DFT results

DFT (r2SCAN) predicts that the (211) surface plane of K2O2Zn (space group Ibam) has a specific surface energy of 0.48 J m-2.